Within DFT-PBEsol, the coincidence interface of Al3Sc(111) with N-terminated wurtzite AlN(000-1) (matched at 4:13 surface cells, rotated by 13.9°, AlN strained by 3.2% and 3.2%) (remark: the same calculation in r2SCAN missed its lab check; an idealized interface; a lower structure may exist) is found to have a work of separation (each face keeping its interfacial atoms) of 3.73 J/m².
(dimethylamino)trimethylsilane adsorbed on a-SiO2 (4.1 Si-CH3/nm²) (1.45 nm² cell) was studied in transition-state theory on rev-vdW-DF2//r2SCAN+rVV10 (remark: not checked against measurements; one patch of a glass that a learned potential made; the slab may have a lower form), where its Arrhenius activation energy of molecular desorption (250 °C) equals 0.47 eV, its log10 of the rate constant of molecular desorption in s⁻¹ (150 °C) equals 11.6 and its log10 of the rate constant of molecular desorption in s⁻¹ (250 °C) equals 12.7.
An I atom (bonded to 3 Zn of the surface) of reacted SiH2I2 (split into H2ISi (on O) and I (on Zn)) on bare amorphous InGaZnO4 (coverage 0.86 per nm²) was studied in PBEsol ΔSCF on r2SCAN+rVV10 geometries (remark: its lab check passed, but had no case like this; one small patch, and a learned potential made the glass; other products may be lower), where its core-level I 3d5/2 binding energy (from the vacuum level of the adsorbate-free surface, calibrated to one measured line) equals 626.48 eV.
Within DFT-r2SCAN, an O atom (of a hydroxyl; neighbours In at 2.17 Å (which has 6 O), Ga at 2.17 Å (6 O), In at 2.34 Å (5 O); H at 0.979 Å; 0.98 Å from the defect) at an O vacancy holding two H (charge +2; as one H on metal and a hydroxyl; the missing O was bonded to 3 In; nearest metals In at 1.8 Å, In at 2.2 Å, In at 2.3 Å, In at 3.7 Å and In at 3.7 Å) in a-In-Ga-O (cation ratio In:Ga = 3:1) (remark: such values missed their lab check; a learned potential made the glass) is found to have a quadrupole coupling C_Q of ¹⁷O of -5.20 MHz and a field-gradient asymmetry η of 0.14.
the gas-phase reaction Ru(CO)4(PMe3) → Ru(CO)4 + PMe3 was studied in a collision-limit estimate on ωB97M-V//PBE0-D3(BJ) (remark: not checked against measurements), where its log10 of an upper bound on the high-pressure rate constant in s⁻¹ (200 °C) equals -0.8, its log10 of an upper bound on the high-pressure rate constant in s⁻¹ (300 °C) equals 2.7 and its log10 of an upper bound on the high-pressure rate constant in s⁻¹ (400 °C) equals 5.2.
Within transition-state theory on optB88-vdW//r2SCAN+rVV10, the reaction Hf(NMe2)4 → C8H23HfN4* + H* (by C-H scission, on the surface's metal atoms; Hf(NMe2)4 = tetrakis(dimethylamido)hafnium) on Ru(0001), with a quarter layer of O in hcp hollows (2×2) (1.01 nm² cell, gas at 10 Pa) (remark: r2SCAN+rVV10 missed its lab check on sticking probabilities; assumes that the H is carried off; crowded by its periodic images; with estimated vibrations) is found to have a log10 of the net rate per site in s⁻¹, ignoring competing reactions (150 °C) of 4.1, a log10 of the net rate per site in s⁻¹, ignoring competing reactions (250 °C) of 4.1, a log10 of the net rate per site in s⁻¹, ignoring competing reactions (350 °C) of 4.0 and a log10 of the net rate per site in s⁻¹, ignoring competing reactions (450 °C) of 4.0.
Within RPBE//rev-vdW-DF2, the reaction ZrCl* → Zr* + Cl* on Si-terminated ZrSi2(021) (axes c < a < b) (remark: this method puts whole depositions too far uphill) is found to have a reaction energy (each species adsorbed separately) of 0.89 eV.
the Σ31 (7-32)[11-2] symmetric tilt grain boundary in CsCl-type IrAl was studied in DFT-r2SCAN, where its shortest Al-Al distance equals 2.49 Å, its shortest Al-Ir distance equals 2.41 Å and its shortest Ir-Ir distance equals 2.50 Å.
The Mg_i defect in zinc-blende AlAs (in the growth that favours it most, with chemical potentials relative to the elements of -0.49 eV for Mg) was studied in r2SCAN with HSE06 band edges (remark: a lower state may be missing; the guest may have taken a host atom's site; not checked against measurements), where its formation energy with Fermi level at valence band top (charge 0) equals 3.05 eV.
The reaction Mo(CO)5* + H2 → Mo(CO)5(H2) (which leaves the surface) on amorphous MoO3 with 4.1 OH per nm² (a model of molybdenum's native oxide), carrying the product of Mo(CO)6 → Mo(CO)5* + CO (1.46 nm² cell, gas at 10 Pa) was studied in transition-state theory on rev-vdW-DF2//r2SCAN+rVV10 (remark: not checked against measurements; from a constrained structure, not a true saddle; one patch of a glass that a learned potential made; the precursor's own reaction is doubtful; with estimated vibrations), where its Arrhenius activation energy of the reaction from the adsorbed state (250 °C) equals 0.74 eV, its log10 of the rate constant of the reaction from the adsorbed state in s⁻¹ (250 °C) equals 5.2 and its log10 of the reaction probability per collision (250 °C) equals -7.9.
Within r2SCAN-D4//ωB97X-D3(BJ), gaseous PdCpF (name: (cyclopentadienyl)fluoropalladium) (remark: a ground state's spin is unsure) is found to have an electronic energy of the singlet relative to the triplet of 0.24 eV.
the reaction SiCl3F* → SiCl3* + F* on Si-terminated TaSi2(10-12) was studied in harmonic transition-state theory on rev-vdW-DF2 (remark: this method missed its lab check on barriers; the saddle is mainly another motion than the bond's breaking), where its log10 of the forward rate constant in s⁻¹ (200 °C) equals 5.3, its log10 of the forward rate constant in s⁻¹ (300 °C) equals 6.5, its log10 of the forward rate constant in s⁻¹ (400 °C) equals 7.3, its log10 of the backward rate constant in s⁻¹ (300 °C, per site at unit coverages) equals 2.4 and its log10 of the reaction probability per collision from the gas (300 °C) equals -6.5.